Calculated properties

HSEsol predicts that an ultrathin sheet of VPtSe₄ (remark: doubtful) has an ionization potential (IP) of 5.69 eV.

optB88-vdW predicts that an ultrathin sheet of YSiTe₃ (No. 162) (1 layer) has an ionization potential (IP) of 5.82 eV.

HISS gives the (001) surface of FeAsSe (P21/c) (10.8 Å film) an ionization potential (IP) of 5.96 eV.

HISS predicts that the KNaSmNbO₅(100) surface (No. 129) (5.6 Å film) has an ionization potential (IP) of 6.60 eV.

DFT-LDA gives the ordered Cd₀.₄Zn₀.₆S₀.₂Te₀.₈(112̄0) surface (No. 160) (4.3 Å film) an ionization potential (IP) of 5.75 eV.

MGGAC predicts that the Rb₂MoO₂S₂(001) surface (No. 15) (4.2 Å film) has an ionization potential (IP) of 5.96 eV.

HISS gives the (110) surface of BeO (F-43m) (13.4 Å film) an ionization potential (IP) of 9.14 eV.

DFT (PBEsol) gives the (001) surface of CaMgTaN3 (P21/m) (7.7 Å film) an ionization potential (IP) of 4.92 eV.

hybrid DFT (HSE06) gives the (001) surface of CsAgTeS3 (P21/c) (8.2 Å film) an ionization potential (IP) of 5.64 eV.

HSEsol gives the (110) surface of CsZnI3 (C2/m) (8.2 Å film) an ionization potential (IP) of 6.70 eV.

DFT (r2SCAN) gives the rocksalt CdO(001) surface (21.2 Å film) an ionization potential (IP) of 5.01 eV.

rev-vdW-DF2 gives an ultrathin sheet of W₂MoS₆ (No. 8) (2 layers) (remark: doubtful) an ionization potential (IP) of 5.57 eV.

WC predicts that a film, in (010) orientation, of BeZnS₂ (about 12 Å thick ({10-10} on the underlying hexagonal axes), with Se for the outermost S) has an ionization potential (IP) of 5.62 eV.

DFT (r2SCAN) predicts that the ordered InP₀.₂As₀.₈(010) surface (No. 44) (10.7 Å film) has an ionization potential (IP) of 5.15 eV.

DFT (PBEsol) predicts that the Ca₂SnTe₃(112̄0) surface (No. 164) (11.1 Å film) has an ionization potential (IP) of 4.06 eV.

HSE03 gives a film, in (110) orientation, of TiRhAs (about 8 Å thick (on the ordered crystal's own axes), with P for the outermost As) an ionization potential (IP) of 4.10 eV.